{"formula": "bare Al(111)", "case": "reaction TaCl5 → TaCl4* + Cl* (dissociative adsorption), 1.10 nm² cell", "xc": "r2SCAN+rVV10", "transition-state interatomic distance of the Ta–Cl bond broken in the reaction [Å]": 3.25, "lower limit of the transition-state imaginary frequency [cm-1]": 61}